[r²SCAN+rVV10] F-43m CdTe(110) on P4mm PbTiO3(100): ideal work of separation (W_sep) = 0.411 J m-2, smallest cross-interface atomic separation = 2.24 Å, interface dipole barrier = 0.668 eV
[r²SCAN+rVV10] film of Rh (111) [Fm-3m] on Ge (111) [Fd-3m] (remark: this method failed a lab check: work of separation): ideal work of separation (W_sep) = 3.05 J m-2
[r²SCAN+rVV10] film of FeSn₂ (110) [I4/mcm] on W₂C (010) [Pbcn]: ideal work of separation (W_sep) = 3.39 J m-2, smallest cross-interface atomic separation = 2.03 Å, contact potential difference Φ(FeSn₂) − Φ(W₂C) = -0.234 eV
[r²SCAN+rVV10] CuPd (110) on top of orthorhombic perovskite-structured CaTiO₃ (001) (remark: this method failed a lab check: a work of adhesion's change between two substrates): separation work = 1.25 J m-2, adhesion energy Wad (capped at twice the metal's surface energy) = 1.25 J m-2, equilibrium wetting angle θeq = 111 degrees
[r²SCAN+rVV10] film of TaB₂ (10-11) [P6/mmm] on Li₂O (111) [Fm-3m] (remark: this method failed a lab check: work of separation): ideal work of separation (W_sep) = 0.835 J m-2
[r²SCAN+rVV10] Pnma CaZrO3(001) on P-62m CaP(10-10): ideal work of separation (W_sep) = 1.82 J m-2, smallest cross-interface atomic separation = 2.25 Å, interface dipole barrier = 0.557 eV
[r²SCAN+rVV10] Fddd TiSi2(001) on P63/mmc Ru(10-11), fit 4: ideal work of separation (W_sep) = 5.51 J m-2, smallest cross-interface atomic separation = 2.34 Å, contact potential difference Φ(TiSi₂) − Φ(Ru) = -1.11 eV
[r²SCAN+rVV10] Cr (110) on top of bixbyite-structured Sc₂O₃ (110) (remark: this method failed a lab check: a work of adhesion's change between two substrates): separation work = 1.70 J m-2, adhesion energy Wad (capped at twice the metal's surface energy) = 1.70 J m-2, equilibrium wetting angle θeq = 117 degrees
[r²SCAN+rVV10] film of Sn (100) [I4₁/amd] on V (110) [Im-3m]: ideal work of separation (W_sep) = 2.95 J m-2, smallest cross-interface atomic separation = 2.75 Å, contact potential difference Φ(Sn) − Φ(V) = -0.844 eV
[r²SCAN+rVV10] film of Li₃TaO₄ (001) [C2/c] on Ga₂O₃ (100) [C2/m]: ideal work of separation (W_sep) = 1.80 J m-2, smallest cross-interface atomic separation = 1.94 Å, interface dipole barrier = -0.385 eV
[r²SCAN+rVV10] Rh (001) on top of monoclinic tungsten trioxide-structured WO₃ (010) (remark: this method failed a lab check: a work of adhesion's change between two substrates): separation work = 0.970 J m-2, adhesion energy Wad (capped at twice the metal's surface energy) = 0.967 J m-2, equilibrium wetting angle θeq = 133 degrees
[r²SCAN+rVV10] film of Pt (111) [Fm-3m] on Ta₃B₂ (110) [P4/mbm]: ideal work of separation (W_sep) = 6.39 J m-2, smallest cross-interface atomic separation = 2.60 Å, contact potential difference Φ(Pt) − Φ(Ta₃B₂) = 0.794 eV
[r²SCAN+rVV10] Fddd TiSi2(111) on P42/mnm SnO2(110) (remark: this method failed a lab check: work of separation): ideal work of separation (W_sep) = 1.54 J m-2
[r²SCAN+rVV10] film of Ni₃Se₂ (10-11) [R32] on TiPtSn (110) [F-43m] (remark: this method failed a lab check: work of separation): ideal work of separation (W_sep) = 1.79 J m-2
[r²SCAN+rVV10] P63mc CdS(10-10) on Pnma Ca2Ge(001): ideal work of separation (W_sep) = 1.19 J m-2, smallest cross-interface atomic separation = 2.57 Å, interface dipole barrier = 1.57 eV
[r²SCAN+rVV10] P4/mmm CoPt(100) on Pnma PtSi(101): ideal work of separation (W_sep) = 3.78 J m-2, smallest cross-interface atomic separation = 2.36 Å, contact potential difference Φ(CoPt) − Φ(PtSi) = -0.430 eV